Computed values

Formula, Symmetry, System, Method, Remark, Work function [eV]
Mo2W2Ta, R-3m, "(0001) surface plane, 13.7 Å film", HSE06, -, 4.09
AgPd2Sc4, R-3m, "(0001) surface plane, 14.8 Å film", PBEsol, -, 2.77
Al2Cu4TiSc, I41/amd, "(110) surface plane, 10.7 Å film", r2SCAN, -, 4.21
Sr2Ba5, -, "(11-20)-oriented film, about 10 Å thick ({110} on the underlying cubic axes), with La for the outermost Ba", vdW-DF3-opt2, -, 3.02
Au2ScMg, -, "(110)-oriented film, about 9 Å thick, with Ag for the outermost Au", r2SCAN, -, 3.82
CrSc2C2, C2/m, "(001) surface plane, 16.5 Å film", HSE03, -, 3.19
Ni2Ir5Fe2, -, "(001)-oriented film, about 11 Å thick (on the ordered crystal's own axes)", rev-vdW-DF2, not the ground state, 5.33
Al5FeRu4, P4/mmm, "(110) surface plane, 8.4 Å film", r2SCAN, doubtful, 4.74
CuScGe, P-62m, "(10-10) surface plane, 5.6 Å film", r2SCAN+SOC, -, 3.29
CuAg4, P4/mmm, "(110) surface plane, 8.1 Å film", SOGGA, -, 4.34
NbPtGe, Pnma, "(001) surface, 15.0 Å film", PBEsol, -, 4.53
W5Ta3, P4/mmm, "(110) surface plane, 4.5 Å film", HSE06, -, 4.77
NiFeTi4, -, "(110)-oriented film, about 8 Å thick, with Cu for the outermost Fe", r2SCAN, -, 4.15
InAu3Sn, Pmmn, "(100) surface, 7.4 Å film", MS1, -, 4.42
ZrGe3, Cmcm, "(001) surface plane, 7.6 Å film", r2SCAN, -, 4.36
Bi2InY, P4/mmm, "(110) surface plane, 8.8 Å film", r2SCAN, -, 3.78
Pd4CuIn, C2/m, "(110) surface, 10.4 Å film", r2SCAN+rVV10, -, 4.75
CuIrTi4, P4/mmm, "(110) surface plane, 4.2 Å film", r2SCAN, -, 4.13
Ca2CuO3 (dicalcium cuprate), Immm, "(100) surface plane, 9.7 Å film", PBEsol+U, -, 3.08
AlTi2O5, Cmcm, "(001) surface plane, 9.7 Å film", r2SCAN+D3(BJ), -, 3.12
CuAu-type IrNb, -, "(101) surface plane, 6.9 Å film", PBEsol, "doubtful: the cells may differ in a second way, such as a distortion that only some of them made, so their differences needn't come from the stated change", 4.77
Y2PTe, P63/mmc, "(11-20) surface, 6.1 Å film", r2SCAN+SOC, -, 3.26
FePd2Ni5, I4/mmm, "(100) surface, 5.5 Å film", PBEsol, -, 4.97
Pd3V, -, "(111)-oriented film, about 11 Å thick", optB88-vdW, -, 4.94
TaSSe, R3m, "two-dimensional structure, 2 layers", r2SCAN+D3(BJ), doubtful, 5.88
AgAuScY, -, "(110)-oriented film, about 10 Å thick, with Cu for the outermost Ag", HSE06, -, 3.35
Al2Cu3Au, I41/amd, "(001) surface plane, 23.0 Å film", r2SCAN, -, 4.63
Rh3Mn2Mg, P4/mmm, "(110) surface plane, 8.5 Å film", r2SCAN, -, 4.42
InPtMg, -, "(100)-oriented film, about 14 Å thick, with Ga for the outermost In", HSE06, -, 3.83
Cu2AuPd2, C2/m, "(001) surface plane, 8.6 Å film", WC, -, 4.69
ZnAgPdBa, -, "(11-20)-oriented film, about 9 Å thick, with Cu for the outermost Ag", HSE06, -, 3.06
Zn3NbTi2, P4/mmm, "(110) surface plane, 6.0 Å film", r2SCAN, -, 3.98